hydroxylated wurtzite ZnO(0001) (5.6 bridging OH/nm²), surface Zn atom (bonded to 4 O, and to N of the adsorbate; 1.1 Å below the adsorbate-free surface's top heavy atom) beside the adsorbed product of the step O-H* + Sn(iPr)(NMe2)3 → O-Sn(iPr)(NMe2)2* + HNMe2, adsorbed at an areal density of 0.92/nm²
functional: PBEsol ΔSCF on r2SCAN+rVV10 geometries
remark: its lab check passed, but had no case like this; the slab has an unscreened polarization field; the slab's own field lowers the top's lines by roughly 0.2 eV against the substrate's; its calibration, in a metal, may not carry over; the product may have lower forms
BE(Zn 2p3/2) relative to E_vac of the surface prior to adsorption (single-line experimental calibration): 1023.92 eV